Sc2ZrGa2, (101) film, about 12 Å thick (on the ordered crystal's own axes), with Al for the outermost Ga
functional: PBEsol
work function φ: 3.5 eV

LaPtGa3 (space group I4mm), (100) surface, 8.7 Å film
functional: r²SCAN+SOC
work function φ: 4.0 eV